Calculated properties

[r2SCAN+D3(BJ)-ATM] double perovskite RuLa₂LiO₆ (remark: not the ground state): magnetization M = 0.30 μB per atom